| Formula | System | Theory | Remark | Thermochemical threshold energy at 0 K [eV] |
|---|---|---|---|---|
| gas-phase electron-impact dissociative ionization e + C$_{2}$H$_{2}$ → CH⁺ + CH + 2e | parent molecule: acetylene | PBE0-D3(BJ)//ωB97X-D3(BJ) | - | 20.94 |
| gas-phase reaction e + SH → S⁺ + H + 2e | - | CCSD(T)//ωB97X-D3(BJ) | not checked against measurements | 13.84 |
| gas-phase dissociative electron attachment e⁻ + SiEt(NMe2) → SiEt⁻ + NMe2 | - | r²SCAN-D4//ωB97X-D3(BJ) | not checked against measurements | 2.69 |
| the gas-phase dissociative ionization e⁻ + InOBr → InO⁺ (as loosely held pieces) + Br + 2 e⁻ | - | PBE0-D3(BJ)//ωB97X-D3(BJ) | not checked against measurements | 11.56 |
| dissociative ionization of gaseous Co(PF$_{3}$)$_{2}$ by electron impact to give Co(PF$_{3}$) + PF$_{3}$⁺ + 2 e⁻ | - | ωB97M-V//ωB97X-D3(BJ) | not checked against measurements; the double hybrid and the other functionals disagree; spin-contaminated | 12.73 |
| the gas-phase dissociative electron attachment e⁻ + SiFBrI → SiBrI⁻ + F | - | PBE0-D3(BJ)//ωB97X-D3(BJ) | not checked against measurements | 2.95 |
| dissociative electron ionisation of an isolated CrO$_{3}$ molecule into CrO$_{2}$⁺, atomic oxygen and 2 outgoing electrons | - | ωB97M-V//ωB97X-D3(BJ) | not checked against measurements; unsure, as CCSD(T) disagrees | 13.77 |
| gas-phase dissociative ionization e⁻ + GeCl2(OEt) → GeCl(OEt)⁺ + Cl + 2 e⁻ | - | B2GP-PLYP-D3(BJ)//ωB97X-D3(BJ) | not checked against measurements | 11.29 |
| dissociative electron attachment to gas-phase TeHI yielding H⁻ and TeI | - | r²SCAN-D4//ωB97X-D3(BJ) | not checked against measurements | 1.76 |
| gas-phase dissociative ionization e⁻ + ZrCl2(OtBu) → ZrCl2 + OtBu⁺ (rearranged) + 2 e⁻ | - | r²SCAN-D4//ωB97X-D3(BJ) | not checked against measurements | 11.18 |
| gas-phase dissociative ionization e⁻ + BH(NMe2)2 → B(NMe2)2⁺ + H + 2 e⁻ | - | PBE0-D3(BJ)//ωB97X-D3(BJ) | not checked against measurements | 9.32 |
| the gas-phase dissociative electron attachment e⁻ + Hf(NMe2)2(OEt) → Hf(NMe2)2⁻ + OEt | - | ωB97M-V//ωB97X-D3(BJ) | not checked against measurements; a structure keeps a stray imaginary mode | 4.91 |
| dissociative electron ionisation of an isolated TaOF$_{3}$ molecule into TaF$_{3}$⁺, atomic oxygen and 2 outgoing electrons | - | r²SCAN-D4//ωB97X-D3(BJ) | not checked against measurements | 16.22 |
| HfCl(NH$_{2}$) + Cl⁺ + 2e⁻ channel in the electron ionization of gas-phase HfCl$_{2}$(NH$_{2}$) | - | B2GP-PLYP-D3(BJ)//ωB97X-D3(BJ) | not checked against measurements; the spin-orbit correction may lower a closed shell slightly too much | 18.10 |
| the gas-phase dissociative electron attachment e⁻ + ReBr3 → ReBr2 + Br⁻ | - | B2GP-PLYP-D3(BJ)//ωB97X-D3(BJ) | not checked against measurements | -0.38 |
| gas-phase reaction e + AgI → Ag⁺ + I + 2e | - | CCSD(T)//ωB97X-D3(BJ) | not checked against measurements; includes a large, rough spin-orbit shift | 9.91 |